Computed values

According to r²SCAN+rVV10, trigonal ZrS2(0001) on top of trigonal La2O2S(0001), lattice match 2 has a work of separation of 0.371 J/m², a shortest distance across of 2.89 Å and an interface dipole of 0.509 eV.
At the r²SCAN+rVV10 level, Ccce AuSn4(001) on R-3m PtTe(0001) shows a work of separation of 0.640 J/m², a shortest distance across of 3.17 Å and a contact potential of -0.514 eV.
According to r²SCAN+rVV10, orthorhombic TiGe2(010) on top of cubic Au(111) has a work of separation of 2.31 J/m², a shortest distance across of 2.50 Å and a contact potential of -0.614 eV.
At the r²SCAN+rVV10 level, rhombohedral LiPb(10-11) on top of monoclinic Bi2Se3O10(11-1) (remark: this method failed a lab check: work of separation) shows a work of separation of 1.74 J/m².
According to r²SCAN+rVV10, tetragonal YPO4(100) on top of cubic BeS(111)B has a work of separation of 1.06 J/m², a shortest distance across of 1.56 Å and an interface dipole of -1.38 eV.
According to r²SCAN+rVV10, hexagonal CuScO2(10-10) on top of rhombohedral CuRhO2(01-12) has a work of separation of 1.47 J/m², a shortest distance across of 2.04 Å and an interface dipole of 0.105 eV.
At the r²SCAN+rVV10 level, Ni(001)/Sc2O3(110) (remark: this method failed a lab check: a work of adhesion's change between two substrates) shows a work of separation of 1.88 J/m², a work of adhesion (at most twice the metal's surface energy) of 1.88 J/m² and a contact angle of 111 degrees.
At the r²SCAN+rVV10 level, tetragonal WSi2(001) on top of cubic ZrN(100) shows a work of separation of 3.15 J/m², a shortest distance across of 1.83 Å and a contact potential of 2.38 eV.
According to r²SCAN+rVV10, F-43m ZnTe(110) on F-43m GaN(110) has a work of separation of 1.08 J/m², a shortest distance across of 2.01 Å and an interface dipole of 0.0670 eV.
At the r²SCAN+rVV10 level, rhombohedral BaTiO3(11-20) on top of rhombohedral SmSI(0001) shows a work of separation of 0.267 J/m², a shortest distance across of 3.30 Å and an interface dipole of 0.163 eV.
At the r²SCAN+rVV10 level, cubic Pt(110) on top of orthorhombic YGe3(010), lattice match 2 shows a work of separation of 4.81 J/m², a shortest distance across of 2.52 Å and a contact potential of 2.78 eV.
According to r²SCAN+rVV10, cubic Sr3SnO(110) on top of cubic InAs(110) (remark: this method failed a lab check: work of separation) has a work of separation of 0.997 J/m².
According to r²SCAN+rVV10, Ba(110)/Li-terminated LiAlO2(101) (remark: this method failed a lab check: a work of adhesion's change between two substrates) has a work of separation of 0.650 J/m², a work of adhesion (at most twice the metal's surface energy) of 0.653 J/m² and a contact angle of 50.4 degrees.
According to r²SCAN+rVV10, Pmc21 AlInN2(100) [wurtzite (11-20)] on F-43m ZnSe(110) has a work of separation of 0.941 J/m², a shortest distance across of 1.98 Å and an interface dipole of 0.195 eV.
According to r²SCAN+rVV10, trigonal ZrS2(0001) on top of tetragonal Ca4Sb2O(001) has a work of separation of 0.548 J/m², a shortest distance across of 2.94 Å and an interface dipole of 1.16 eV.
At the r²SCAN+rVV10 level, F-43m CdS(110) on Fm-3m Cs2TeCl6(110) shows a work of separation of 0.147 J/m², a shortest distance across of 2.82 Å and an interface dipole of 0.611 eV.
At the r²SCAN+rVV10 level, Pm-3m RbHgF3(110) on R-3m CdCN2(01-12) shows a work of separation of 0.856 J/m², a shortest distance across of 2.17 Å and an interface dipole of 0.409 eV.
At the r²SCAN+rVV10 level, rhombohedral NaInSe2(10-11) on top of trigonal Pr2O3(01-11) shows a work of separation of 0.814 J/m², a shortest distance across of 2.47 Å and an interface dipole of 0.0136 eV.
At the r²SCAN+rVV10 level, cubic RbCl(110) on top of monoclinic Pb2O3(100) shows a work of separation of 0.326 J/m², a shortest distance across of 2.78 Å and an interface dipole of -0.435 eV.
At the r²SCAN+rVV10 level, hexagonal Ti2InN(0001) on top of hexagonal MoC(10-11) shows a work of separation of 4.76 J/m², a shortest distance across of 2.26 Å and a contact potential of 0.884 eV.
At the r²SCAN+rVV10 level, hexagonal Zn(0001) on top of tetragonal AgInTe2(110) (remark: this method failed a lab check: work of separation) shows a work of separation of 0.494 J/m².
At the r²SCAN+rVV10 level, cubic RbHgF3(110) on top of cubic GaAs(110) shows a work of separation of 1.31 J/m², a shortest distance across of 1.85 Å and an interface dipole of 0.0367 eV.
At the r²SCAN+rVV10 level, rhombohedral HgIn(01-12) on top of orthorhombic Cu3Sn(100) shows a work of separation of 1.40 J/m², a shortest distance across of 2.70 Å and a contact potential of -0.665 eV.
At the r²SCAN+rVV10 level, P63/mmc Be(10-10) on Fd-3m Bi2Ir2O7(100) shows a work of separation of 4.62 J/m², a shortest distance across of 1.51 Å and a contact potential of -0.0453 eV.